Al3Sc(111)/α-quartz SiO2(0001) CSL heterointerface (O-terminated SiO2) with interstitial B (most favourable interstitial site, a single solute atom per 0.87 nm², 3:4 in-plane cell ratio, misoriented by 30°, SiO2 strained 1.7%/1.7%) was studied in r2SCAN (remark: not checked against measurements; an idealized interface, with no sites tried inside the SiO2; the partner has distorted; depends on the coverage, as the displaced atoms near their own image; may depend strongly on the coverage; a lower structure may exist), where its solute segregation energy from a bulk interstitial position in Al3Sc (negative for binding) equals -1.99 eV.